Calculated properties

Task: estimate the one-shot HSE06 on r2SCAN+rVV10 orbitals and geometries result for a free-standing (011) film of 10 cation layers cut from polar orthorhombic (Pca21) ZrO2 (polar axis c, bare, faces named by its polarization as cut) (remark: not checked against measurements; the film left that phase as it relaxed, and what it became depends on the search; the k-mesh can miss a band edge).
Answer: ionisation energy of the positively polarised face 6.94 eV, VBM depth below the vacuum level of the negative polar face 6.94 eV, electron affinity (positive polarization face) 1.61 eV, EA of the negatively polarized surface 1.61 eV and calculated energy gap (counting any surface states) 5.33 eV

Task: estimate the PW6B95-D3(BJ)//ωB97X-D3(BJ) result for the gas-phase reaction MoO2Br2 + Si(OCH3)(OSiH3)3 → MoO2(CH3O)Br + SiBr(OSiH3)3 (second reactant: a molecular model of a methoxy group; surface modeled: silica) (remark: not checked against measurements).
Answer: ΔrH(298 K) 34.8 kJ/mol

Q: What does HSE give for a bromine interstitial defect in beta-gallia (C2/m, no. 12) (at the global minimum of its migration energy profile) (remark: not checked against measurements)?
A: The lowest principal elastic dipole moment at charge +1 and EF = Ev (positive sign: defect expands the lattice) is 19.8 eV, the elastic dipole tensor, middle principal component, q = +1, EF at VBM, positive if the defect expands the lattice is 21.6 eV and the P1 in the +1 charge state for EF = Ev (elastic dipole principal values ordered P1 ≥ P2 ≥ P3, positive for dilatation of the crystal) is 41.6 eV.

Task: estimate the harmonic transition-state theory on rev-vdW-DF2 result for the reaction NH3* + F* → NH2* + HF* on Si-terminated IrSi(011) (axes b < a < c) (remark: this method missed its lab check on barriers; a lower minimum than the products' lies just after the saddle; no saddle was found on the path).
Answer: log10 of the backward rate constant in site⁻¹ s⁻¹ at 300 °C and unit coverages 11.8

Task: estimate the r²SCAN result for the bound O–vacancy pair, with the vacancy on the C site, in TaC (tantalum(IV) carbide) (Fm-3m, no. 225) (vacancy creation plus O insertion beside 6 Ta, H2O dissociating to supply O and give off H2, removed C at the pure element's chemical potential) (remark: not checked against measurements).
Answer: solution energy without ZPE correction 0.03 eV and ZPE-corrected solution energy -0.22 eV

Q: What does DFT-LDA give for Pbca-HfO2 (antipolar orthorhombic polymorph) (+3% biaxial strain relative to the polar phase's (011) plane, lowest-energy orientation for this phase) (remark: not checked against measurements)?
A: The energy relative to the polar orthorhombic Pca2_1 film is -2.3 meV per formula unit.

Task: estimate the a collision-limit estimate on ωB97M-V//PBE0-D3(BJ) result for the gas-phase reaction TiCl3I → TiCl3 + I (remark: not checked against measurements; unsure, as CCSD(T) disagrees).
Answer: log10 of an upper bound on the high-pressure rate constant in s⁻¹ at 200 °C -4.3, log10 of an upper bound on the high-pressure rate constant in s⁻¹ at 300 °C -0.7 and log10 of an upper bound on the high-pressure rate constant in s⁻¹ at 400 °C 1.9

Task: estimate the RPBE + dilute-defect thermodynamics result for a vacant yttrium site in Al2Y (Fd-3m, no. 227) (remark: not checked against measurements).
Answer: low-temperature effective formation energy at exact stoichiometry 1.59 eV